DFT results

orthorhombic Pd4PbSb2As (Imm2, orthorhombic) by r2SCAN+rVV10 => formation enthalpy -0.39 eV atom⁻¹